Calculated properties

Crystal; Symmetry; Functional; Result
hexagonal Tb(OH)3; -; DFT (r2SCAN); "electrons per atom (filled shells, Tb 5d) 1.2; band centre from the valence band top (filled shells, Tb 5d) -2.89 eV; electrons per atom (filled shells, O 2p) 5.0; band centre from the valence band top (filled shells, O 2p) -2.54 eV; electrons per atom (filled shells, H 1s) 0.3; band centre from the valence band top (filled shells, H 1s) -5.35 eV"
CsBiZn2Cl8; R-3; r2SCAN shifted to the HSE06 gap + spin-orbit coupling; "onset of direct absorption at 1 per μm 3.52 eV; calculated onset above band gap 0.03 eV; onset of direct absorption at 10 per μm 3.86 eV; direct absorption at 589 nm 0.00 per μm; efficiency of an ideal solar cell 0.5 μm thick by direct absorption 1.2 %"
intermetallic NbW2; Fmmm; DFT (r2SCAN); "reflectance (450 nm) 54 %; reflectance (550 nm) 56 %; reflectance (633 nm) 60 %; reflectance (650 nm) 60 %"
C28H28N2NiO2S4; P-1; r2SCAN+rVV10; "electron density of states mass 5.7 m_e; effective density of conduction states at 300 K 3.4e+20 per cm³; distance to the next conduction band of its spin 0.01 eV; distance to the conduction bottom of the other spin 0.03 eV; hole mass 37 m_e; hole density of states mass 6.6 m_e"
Cu2NiSnO4; P2/m; r2SCAN+U; sizes of spin moments (with spin-orbit coupling, Ni) 1.69 μB
La2Au7Al12; P-3; DFT (r2SCAN); "electrons per atom (filled shells, Al 3p) 2.2; band centre from the Fermi level (filled shells, Al 3p) -3.87 eV"
intermetallic Y3Ir2Zn9; Immm; DFT (r2SCAN); "permittivity at 633 nm (ε1) -9.7; permittivity at 633 nm (ε2) 16"
C4H10N12O8; C2/c; r2SCAN + spin-orbit coupling; "valence spin splitting 0.00 meV; valence spin splitting coefficient α 0.00 eV Å; conduction spin splitting 0.00 meV; conduction spin splitting coefficient α 0.00 eV Å"